DFT results

O vacancy in low-density a-InGaZnO$_4$ (density 5.53 g/cm³), 168-atom sample no. 4, Fermi level at the conduction band minimum, against ½O2 / DD-PBE0 (remark: a learned potential made the glass; not checked against measurements; the highest saddle's energy is only estimated; corrected for the glass's own relaxation) / lowest formation energy plus long-range migration barrier (charge +2) 4.84 eV
O-vacancy defect in a-In-Ga-Zn-O of metal composition In:Ga:Zn = 1:3:6 (atomic), 154-atom sample no. 7, Fermi level at the conduction band minimum, against ½O2 / DD-PBE0 (remark: a learned potential made the glass; not checked against measurements) / lowest formation energy plus long-range migration barrier (charge +2) 5.66 eV